First-principles data

Formula & Case & Theory & Remark & Harmonic ΔG$_{ads}$ at 200 °C, 10 Pa [eV] & Harmonic ΔG$_{ads}$ at 300 °C, 10 Pa [eV] & Harmonic ΔG$_{ads}$ at 400 °C, 10 Pa [eV] \\
\hline
Al(N(CH3)2)2(iPr-amd) adsorbed on Al/Co-terminated CoAl(110) & iPr-amd: N,N'-diisopropylacetamidinate & rev-vdW-DF2 & this method missed its lab check on binding energies & -0.14 & 0.23 & 0.60 \\
CH$_{2}$CHCHCO adsorbed on the Ru(0001) surface & - & r2SCAN+rVV10//rev-vdW-DF2 & the same calculation in rev-vdW-DF2 missed its lab check on binding energies & -2.28 & -1.97 & -1.67 \\
adsorbed SiO on the Mo–Si-terminated t-MoSi$_{2}$(110) surface (t = tetragonal) & - & r2SCAN+rVV10//rev-vdW-DF2 & the same calculation in rev-vdW-DF2 missed its lab check on binding energies & -1.43 & -1.17 & -0.92 \\
SiCl$_{3}$F adsorbed on C54-TiSi$_{2}$(111) with Si termination & - & r2SCAN+rVV10//rev-vdW-DF2 & the same calculation in rev-vdW-DF2 missed its lab check on binding energies & 0.84 & 1.07 & 1.31 \\
AlHI2 adsorbed on Al-terminated Al3Ta(110) & - & r2SCAN+rVV10//rev-vdW-DF2 & the same calculation in rev-vdW-DF2 missed its lab check on binding energies & -1.35 & -1.07 & -0.80 \\
RhCp(CO)2 adsorbed on Rh(211) & - & rev-vdW-DF2 & this method missed its lab check on binding energies; a bond is so stretched that an adsorbate may be little more than its pieces & -3.42 & -3.12 & -2.82 \\
CH3C(CH2)OH adsorbed on Ir(111) & - & r2SCAN+rVV10//rev-vdW-DF2 & the same calculation in rev-vdW-DF2 missed its lab check on binding energies & -0.47 & -0.18 & 0.11 \\
CH$_{3}$CCH adsorbed on the Al/Rh termination of RhAl(110) & - & r2SCAN+rVV10//rev-vdW-DF2 & the same calculation in rev-vdW-DF2 missed its lab check on binding energies & -1.28 & -1.02 & -0.75 \\
AlClI$_{2}$* on Al-terminated Al$_{3}$Ti(110) & - & optB88-vdW//rev-vdW-DF2 & the same calculation in rev-vdW-DF2 missed its lab check on binding energies; some starts fell apart, so it may be short-lived & -0.92 & -0.65 & -0.38 \\
WF$_{4}$ on tetragonal WSi$_{2}$(112) with Si termination & - & optB88-vdW//rev-vdW-DF2 & the same calculation in rev-vdW-DF2 missed its lab check on binding energies; some starts fell apart, so it may be short-lived & -1.26 & -0.99 & -0.73 \\
adsorbed 1,3-C6H8 (cyclohexadiene) on Mo(110) & chd: 1,3-cyclohexadiene & RPBE//rev-vdW-DF2 & the same calculation in rev-vdW-DF2 missed its lab check on binding energies & 0.28 & 0.57 & 0.85 \\
CH$_{3}$C(CH$_{2}$)NH$_{2}$/θ-CuAl$_{2}$(001) (Al-terminated) & - & r2SCAN+rVV10//rev-vdW-DF2 & the same calculation in rev-vdW-DF2 missed its lab check on binding energies & -0.65 & -0.36 & -0.06 \\